Computed values

1. Pt5NiSi3 [Amm2, no. 38]: PBEsol mean atomic volume 13.9 Å³/atom
2. WO3 [Pm-3m], -1.6% uniaxial strain along [001]: PBEsol elastic strain energy 7.819 meV per atom, tension-positive uniaxial stress -11.21 GPa